{"formula": "RuWO4", "sg": "I41md", "xc": "r2SCAN+D3(BJ)", "remark": "doubtful: the cell and its end members may not have kept one structure", "mixing enthalpy with respect to P42/mnm RuO2 and P42/mnm WO2 [meV atom⁻¹]": -173.0}